Computed values

crystal & space group & system & functional & closest gold–sulfur distance, charge state -2 [Å] & Au off-site displacement, q = -2 [Å] \\
\hline
stibnite Sb2S3 & Pnma & Au on Sb's site, on the 4c site with 6 S neighbours at a mean 2.84 Å & DD-RSH-CAM & 2.38 & 1.41 \\